With rVV10, we obtain for Ga2Co2Se5 (space group P-3m1) a lattice constant a of 3.773 Å, a lattice constant c of 15.63 Å, a density of 5.618 g/cm³, a mean distance to the nearest neighbour of 2.464 Å, a shortest distance from Co to its first shell of neighbours of 2.411 Å and a longest distance from Co to its first shell of neighbours of 2.665 Å.